Simulation summary

Within r2SCAN, Bi on Al's site in rhombohedral LaAlO3 (R-3c) (in its lowest form at each charge) (remark: rough, as the host's stress is far from linear; not checked against measurements) is found to have a pressure coefficient of ε(+2/0) − EV of 35 meV/GPa and a pressure coefficient of EC − ε(+2/0) of -41 meV/GPa.